Calculated properties

Task: estimate the PBEsol on HSE06 geometries result for C incorporated on the N sublattice adjacent to Hf incorporated on the Al sublattice in w-AlN (charge +1, spin 1/2, about C3v symmetry, nucleus: Al with 4 N at 1.88 to 1.95 Å, 7.05 Å from the atom with the most spin) (remark: the isotropic part lacks core polarization).
Answer: isotropic ²⁷Al hyperfine coupling a 0.41 MHz and axial ²⁷Al hyperfine coupling b (A∥ = a + 2b) 0.36 MHz